tungsten carbide (space group P-6m2, No. 187), diffusion of interstitial phosphorus, P on a C site with the C atom pushed out at rest, highest saddle for 3D diffusion, P coordinated by 2 C and 3 W, host W displaced from lattice sites by r2SCAN => shortest P-C distance 1.72 Å, shortest P-W distance 2.06 Å, distance of P from the nearest ideal W site (a vacated one) 1.11 Å